Within DFT-r2SCAN, SrNi2RhGa4 (space group No. 166) is found to have a 4d-projected local density of states at the Fermi level per eV per strontium atom of 0.27, a 3d-projected local density of states at the Fermi level per eV per nickel atom of 0.56, a 4d-projected local density of states at the Fermi level per eV per rhodium atom of 0.51, a 4s-projected local density of states at the Fermi level per eV per gallium atom of 0.062 and a 4p-projected local density of states at the Fermi level per eV per gallium atom of 0.26.
Sc3CoCu2 (space group No. 65) was studied in DFT-r2SCAN, where its Sc–Co nearest-neighbor distance equals 2.72 angstrom and its Sc–Cu nearest-neighbor distance equals 2.75 angstrom.
Ba8In3 (space group No. 2) was studied in DFT-r2SCAN, where its Ba–In nearest-neighbor distance equals 3.56 angstrom.
Within DFT-r2SCAN, SrIrAl4 (space group No. 51) is found to have a lightness (L*) of 79, a CIELAB a* of -3, a b* of -1 and a C* (CIELAB color) of 3.
Within DFT-r2SCAN, La4GeSb (space group No. 11) is found to have an unsigned quadrupole coupling constant (QCC) of Sb of 93.2 MHz and a maximum antimony nuclear quadrupole resonance (NQR) frequency of 25.5 MHz.
Fe2As3 (space group No. 167) was studied in DFT-r2SCAN, where its total magnetic moment per atom equals 0.00 μB per atom.
Sr6As2NS (space group No. 14) was studied in r2SCAN+rVV10, where its atomic volume equals 29.1 Å^3/atom.
RbHgPuS3 (space group No. 63) was studied in r2SCAN+rVV10, where its Hg–S nearest-neighbor distance equals 2.46 angstrom, its Pu–S nearest-neighbor distance equals 2.83 angstrom and its Rb–S nearest-neighbor distance equals 3.31 angstrom.